First-principles data

r²SCAN+SOC predicts that intermetallic YCu3Al2 [Cmcm] has a DOS within ~0.4 eV of E_F of 0.386 states/eV per atom.

PBEsol gives Pb substituting for Bi in Rh3GeBi2 [Cm] (1 in 12) a DOS within ~0.4 eV of E_F of 0.531 states/eV per atom.

HSE06 gives V_Cr^× (site 1 of 4) in intermetallic HfTa2Cr8Al [P3m1] (36-atom supercell) a DOS within ~0.4 eV of E_F of 0.532 states/eV per atom.

vdW-DF2 predicts that a neutral Nb-on-Ag antisite in Nb3Mo3AgAl [R3] (32-atom cell) has a DOS within ~0.4 eV of E_F of 1.007 states/eV per atom.